{"compound": "MgSnI4", "space_group": "P-31m", "method": "HSE06 hybrid DFT", "calculated VBM–CBM gap [eV]": 2.88}
{"compound": "Ba3Gd2O9Y2", "space_group": "R3", "method": "r2SCAN meta-GGA", "calculated VBM–CBM gap [eV]": 3.96}
{"compound": "M'-LuO4Ta", "space_group": "P2/c", "method": "r2SCAN meta-GGA", "calculated VBM–CBM gap [eV]": 4.64}
{"compound": "LuYAl2O6", "space_group": "R3", "method": "GW (G0W0@r²SCAN)", "calculated VBM–CBM gap [eV]": 8.09}